DFT results

* 2H-MoSe<sub>2</sub> (P63/mmc) with a substitutional Mn_Mo density of 6.7×10²⁰ cm⁻³ (4.17% of the Mo sublattice), bulk, neutral dopants in a periodic supercell, pristine r2SCAN+rVV10 lattice constants, C2v site symmetry, SOC neglected: r2SCAN on r2SCAN+rVV10 geometries (remark: not checked against measurements; another form is close in energy, and other methods may prefer it) calculated doped-supercell band gap (filled to empty bands, sampled k-points) 0.267 eV
* 4H-SiC (P63mc) with Cd on 2.78% of the Si sites (1.3×10²¹ cm⁻³), periodic array of neutral dopants, site beside 4 C (hexagonal), at the undoped r2SCAN lattice, site symmetry 3m, no spin-orbit coupling: HSE06 on r2SCAN geometries (remark: not checked against measurements; another form is close in energy, and other methods may prefer it) calculated doped-supercell band gap (filled to empty bands, sampled k-points) 0.185 eV